Simulation summary

MoCoGa (I4mm, no. 107), Vac_Co⁰ defect, 27-atom cell, μi = μi(pure element) by DFT (PBEsol) -> formation energy E_f 1.28 eV
MgIn₂Bi (P4/mmm, no. 123), Bi_In⁰ defect, 32-atom cell, μi = μi(pure element) by MACE-MPA-0 (machine-learned potential) (remark: doubtful: it relaxed to a cell whose proportions differ from the given one's by over 8%) -> formation energy E_f 0.16 eV
AuCu₃Sn₄ (P-3m1, no. 164), Vac_Cu⁰ defect (site 3 of 4), 48-atom cell, μi = μi(pure element) by r2SCAN meta-GGA -> formation energy E_f 0.35 eV
HfZrNb₂N₄ (P-6m2, no. 187), Hf_Zr⁰ defect, 32-atom cell, μi = μi(pure element) by HSE06 hybrid DFT (remark: doubtful: it includes the strain energy of another functional's geometry) -> formation energy E_f 0.18 eV
CaMg2S3 (Immm), neutral Ca vacancy, 30-atom cell, from the pure elements by DFT (PBEsol) (remark: doubtful) -> formation energy E_f 6.98 eV
Hf2ZrCr2N5 (R-3m), neutral N vacancy (next to 6 Cr), 40-atom cell, from the pure elements by r2SCAN meta-GGA (remark: doubtful: it includes the strain energy of another functional's geometry) -> formation energy E_f 2.44 eV
In₃AlPSb₃ (Pmm2, no. 25), Pᵢ⁰ defect, 32-atom cell, μi = μi(pure element) by rMS-RPBEl (remark: doubtful: it includes the strain energy of another functional's geometry) -> formation energy E_f 1.85 eV
TaNb₁₄Sn (P4/mmm, no. 123), Vac_Nb⁰ defect (site 1 of 5), 32-atom cell, μi = μi(pure element) by HSE06 hybrid DFT (remark: doubtful: it includes the strain energy of another functional's geometry) -> formation energy E_f 2.86 eV
MoRh₇ (Fm-3m, no. 225), Cᵢ⁰ defect, 32-site supercell, μ_Rh at the Rh-rich limit by HSE06 hybrid DFT (remark: doubtful: it includes the strain energy of another functional's geometry) -> formation energy E_f 0.77 eV
La₂YSb₂ (P4/mbm, no. 127), Vac_Sb⁰ defect, 30-atom cell, μi = μi(pure element) by r²SCAN+SOC (remark: doubtful: it includes the strain energy of another functional's geometry) -> formation energy E_f 4.04 eV
MgCu₂SiS₂Se₂ (C2, no. 5), Mgᵢ⁰ defect, 32-atom cell, μi = μi(pure element) by HSE06 hybrid DFT -> formation energy E_f 1.33 eV
VOF (P41212), neutral V vacancy, 24-atom cell, from the pure elements by r²SCAN+rVV10 (remark: doubtful: it includes the strain energy of another functional's geometry) -> formation energy E_f 4.18 eV
La2Rh4AuAs3 (P-4m2), neutral La-on-Rh antisite (site 2 of 3), 30-atom cell, from the pure elements by r²SCAN+SOC (remark: doubtful: it includes the strain energy of another functional's geometry) -> formation energy E_f 0.96 eV
Sc₂Ir₂O₇ (Fd-3m, no. 227), Oᵢ⁰ defect, 44-atom cell, μi = μi(pure element) by DFT (PBEsol) -> formation energy E_f 1.03 eV
Si₂CGe (Pmc2₁, no. 26), Vac_Si⁰ defect (site 2 of 4), 32-atom cell, μi = μi(pure element) by HSE06 hybrid DFT (remark: doubtful: it includes the strain energy of another functional's geometry) -> formation energy E_f 2.08 eV
La₅Y₃Sb₈ (R-3m, no. 166), Y_La⁰ defect (site 1 of 3), 32-atom cell, μi = μi(pure element) by DFT (PBEsol) -> formation energy E_f 0.01 eV
Hf₃ZrS₂Se₆, Vac_Hf⁰ defect (site 3 of 3) in a sheet, 36-atom cell, μi = μi(pure element) by HSE06 hybrid DFT (remark: doubtful: it includes the strain energy of another functional's geometry) -> formation energy E_f 6.94 eV
WVS₂Se₂ (P1, no. 1), Va_Se⁰ defect (site 2 of 4), 24-atom cell, μi = μi(pure element) by DFT-LDA (remark: doubtful: it includes the strain energy of another functional's geometry) -> formation energy E_f 2.83 eV
HfZr₂N₃ (P-6m2, no. 187), Vac_N⁰ defect (site 3 of 3), 48-atom cell, μi = μi(pure element) by DFT (PBEsol) -> formation energy E_f 3.59 eV
Ta₃W₂Mo₃ (R-3m, no. 166), W_Mo⁰ defect, 32-atom cell, μi = μi(pure element) by HSE06 hybrid DFT (remark: doubtful: it includes the strain energy of another functional's geometry) -> formation energy E_f 0.18 eV
Y4GaAsS2 (P2/m), neutral As vacancy, 32-atom cell, from the pure elements by HSE06 hybrid DFT (remark: doubtful: it includes the strain energy of another functional's geometry) -> formation energy E_f 3.73 eV
Cd₇STe₆ (R3m, no. 160), Vac_Te⁰ defect (site 5 of 6), 42-atom cell, μi = μi(pure element) by r2SCAN meta-GGA -> formation energy E_f 2.80 eV
FeCo₅Ga₂ (I4/mmm, no. 139), Fe_Ga⁰ defect, 32-atom cell, μi = μi(pure element) by SevenNet-l3i5 (machine-learned potential) -> formation energy E_f 0.22 eV
SrAu₂AgZn₂ (P-3m1, no. 164), Auᵢ⁰ defect, 36-atom cell, μi = μi(pure element) by BLYP (remark: doubtful: it includes the strain energy of another functional's geometry) -> formation energy E_f 1.11 eV
WMo₃S₆Te₂ (P-6m2, no. 187), Moᵢ⁰ defect, 36-atom cell, μi = μi(pure element) by MACE-MPA-0 (machine-learned potential) (remark: doubtful: it includes the strain energy of another functional's geometry) -> formation energy E_f 1.94 eV
TiMo₇ (P4/mmm, no. 123), Vac_Mo⁰ defect (site 3 of 4), 32-site supercell, μ_Mo at the Mo-rich limit by r2SCAN meta-GGA -> formation energy E_f 3.98 eV
SrZn₃Ga₂ (P6/mmm, no. 191), Oᵢ⁰ defect, 36-atom cell, μi = μi(pure element) by optPBE-vdW (remark: doubtful: it includes the strain energy of another functional's geometry) -> formation energy E_f -2.99 eV
Y₈As₄P₃S (R-3m, no. 166), As_P⁰ defect, 32-atom cell, μi = μi(pure element) by r2SCAN meta-GGA -> formation energy E_f 0.14 eV
Mg2Pt5Sb (Pbam), neutral Mg vacancy, 32-atom cell, from the pure elements by DFT (PBEsol) -> formation energy E_f 2.19 eV
ordered HfSe₁.₅Te₀.₅ (Pm, no. 6), Se_Te⁰ defect, 24-atom cell, μi = μi(pure element) by r²SCAN+D3(BJ) -> formation energy E_f -0.87 eV
Rh₅Sn (Cmmm, no. 65), Vac_Rh⁰ defect (site 3 of 3), 36-site supercell, μ_Rh at the Rh-rich limit by HSE06 hybrid DFT (remark: doubtful: it includes the strain energy of another functional's geometry) -> formation energy E_f 1.93 eV
MnFe₂ZnN (P4/mmm, no. 123), Mn_Zn⁰ defect, 30-atom cell, μi = μi(pure element) by r2SCAN meta-GGA -> formation energy E_f 0.26 eV